Calculated properties

* Si(110):F with one F per top Si, etch step (*Si)SiF3 + Cl(g) → *Si• + SiClF3(g) (Cl• breaking the last Si-Si back bond; once the site has reacted with 2 F2), surface area of 1.25 nm² per cell: HSE06-D3(BJ)//r²SCAN+rVV10 (remark: not checked against measurements) desorption energy of the gaseous reaction product 0.29 eV
* β-Si3N4(0001) with a mixed termination of 6.0 NH2 nm⁻² and 6.0 NH nm⁻², etch step (*N)2(*NH)Si(OH) + H2O(g) + NH3(g) → (*N)2Si(OH)2···*NH2 + NH3(g) (H2O adding across the Si-N back bond (to *NH), with NH3 as the proton's relay), simulation cell of 1.50 nm²: RPBE//r²SCAN+rVV10 (remark: not checked against measurements; a better way to the gas may need less) energy required to desorb the volatile reaction product 0.03 eV
* GaN(0001) with Cl at three quarters of a monolayer relative to the top Ga layer, etch step *GaCl2 + *N + HF(g) + HF(g) → *GaCl2-F + *N-H + HF(g), where F is shared with Ga and Ga (HF splitting its H-F bond over GaCl2 and N, with a second HF as the proton's relay), surface area of 1.05 nm² per cell: RPBE//r²SCAN+rVV10 (remark: not checked against measurements; a better way to the gas may need less; other bonds change too; the polar slab has an unscreened field; the product isn't quite the equation's) desorption energy of the gaseous reaction product -0.38 eV
* amorphous SiO2 surface with 4.1 OH nm⁻², etch step (*O)2SiF2 + HF(g) + NH3(g) → (*O)SiF3 + *OH + NH3(g) (HF breaking the Si-O back bond, with NH3 as the proton's relay; once the site has reacted with 1 HF), one Si at the site coordinated before the step to F at 1.57 and 1.57 Å and O at 1.61 and 1.61 Å, 1.45 nm² simulation cell: RPBE//r²SCAN+rVV10 (remark: not checked against measurements; a better way to the gas may need less; one patch of a glass that a learned potential made; one site of one small amorphous model; the surface is metastable, as it has a lower form) desorption energy of the gaseous reaction product 0.29 eV
* bare GaP(110) surface, etch step *Ga + *PH2 + HBr(g) → *Ga-Br + PH3(g) (HBr turning PH2 into PH3; once the site has reacted with 2 HBr), surface area of 1.25 nm² per cell: r²SCAN+rVV10 (remark: not checked against measurements; a better way to the gas may need less) desorption energy of the gaseous reaction product 1.02 eV
* diamond(111), with one H on each top C atom, etch step (*C)2CH2 → the surface without it + CH2(g) (CH2 leaving; once the site has reacted with 1 H2), 0.88 nm² cell: RPBE//r²SCAN+rVV10 (remark: r2SCAN+rVV10 missed its lab check on desorption; the path was followed in a higher electronic state) energy required to desorb the volatile reaction product -0.08 eV
* RuAl(110) with 4.0 Cl per nm² on its terrace, etch step *RuCl + *Cl → RuCl2(g) (the Ru is an adatom, and takes Cl from the terrace), 1.00 nm² cell: r²SCAN+rVV10 (remark: not checked against measurements; its electronic state is in doubt; r2SCAN+rVV10's magnetism here may be an artefact; the open-shell product is less sure; the product is barely a minimum) desorption energy of the gaseous reaction product 4.02 eV
* clean (1-102) face of α-phase Al2O3, etch step *Al + *OH + HF(g) → *Al-F + H2O(g) (HF turning OH into H2O; once the site has reacted with 1 HF), simulation cell of 1.22 nm²: rev-vdW-DF2//r²SCAN+rVV10 (remark: not checked against measurements; a better way to the gas may need less) energy required to desorb the volatile reaction product 2.22 eV
* dimer-reconstructed (100) face of Si0.5Ge0.5 with OH bound to each dimer's silicon atom and H to its germanium partner, alternating sides along the row, etch step (*GeH)(*Si)2Si(OH) + HF(g) + H2O(g) → (*GeH)(*Si)SiF(OH) + *SiH + H2O(g) (HF breaking the Si-Si back bond, with H2O as the proton's relay), central Si, starting bonds to O/Si/Si/Ge = 1.66/2.35/2.36/2.47 Å, dissociation of the 2.35 Å bond, 1.22 nm² per cell: HSE06-D3(BJ)//r²SCAN+rVV10 with a ωB97M-V cluster correction (remark: not checked against measurements; a better way to the gas may need less; one random arrangement of the alloy; other bonds change too) energy required to desorb the volatile reaction product 0.46 eV
* bare TiN(100) surface, etch step *NH2 + *NH → *N + NH3(g) (NH3 forming from NH2 and a neighbouring NH; once the site has reacted with 3 HBr), surface area of 1.16 nm² per cell: RPBE//r²SCAN+rVV10 (remark: not checked against measurements; its electronic state is in doubt; the reference surface relaxed to a lower form) desorption energy of the gaseous reaction product 0.51 eV
* Ge(110), with one F on each top Ge atom, etch step (*Ge)GeF3 + Br(g) → *Ge• + GeBrF3(g) (Br• breaking the last Ge-Ge back bond; once the site has reacted with 2 F2), 1.36 nm² cell: rev-vdW-DF2//r²SCAN+rVV10 (remark: not checked against measurements; other bonds change too) desorption energy of the gaseous reaction product 0.40 eV
* bare ZrN(100) surface, etch step *Zr + *NH2 + HCl(g) → *Zr-Cl + NH3(g) (HCl turning NH2 into NH3; once the site has reacted with 2 HCl), surface area of 1.36 nm² per cell: r²SCAN+rVV10 (remark: not checked against measurements; a better way to the gas may need less) desorption energy of the gaseous reaction product 1.54 eV
* bare InP(110) surface, etch step *PH2 + *PH → *P + PH3(g) (PH3 forming from PH2 and a neighbouring PH; once the site has reacted with 3 HCl), surface area of 1.47 nm² per cell: RPBE//r²SCAN+rVV10 (remark: not checked against measurements; a better way to the gas may need less; the reference surface relaxed to a lower form) desorption energy of the gaseous reaction product 0.53 eV
* Ta(110) at a terrace loading of 0.8 F/nm², etch step *TaF3 + *F → TaF4(g) (the Ta is an adatom, and takes F from the terrace), surface area of 1.23 nm² per cell: r²SCAN+rVV10 (remark: not checked against measurements; the open-shell product is less sure) desorption energy of the gaseous reaction product 3.90 eV
* hydroxylated wurtzite ZnO(0001) with 5.6 bridging OH per nm², etch step *Zn + *OH + HI(g) → *Zn-I + H2O(g) (HI turning OH into H2O), simulation cell of 1.08 nm²: rev-vdW-DF2//r²SCAN+rVV10 (remark: not checked against measurements; a better way to the gas may need less; the polar slab has an unscreened field) energy required to desorb the volatile reaction product 1.02 eV
* bare Al(111) surface, reaction F* + BF2* → BF3 (ligand's removal by a reducing agent's fragment; following BF3 → BF2* + F*; the grafted B is bonded to one Al of the surface), A = 1.10 nm² per surface cell: r²SCAN+rVV10 (remark: not checked against measurements; includes a rearrangement after desorption) energy cost of desorbing the gaseous product from the surface -0.12 eV